RPBE predicts that diffusion of the pair of substitutional Sb and a vacancy on Si sites along the (103)[010] symmetric tilt grain boundary in C11b MoSi2 (remark: not checked against measurements) has a segregation energy from the same defect in bulk MoSi2 (negative if bound) of -1.22 eV.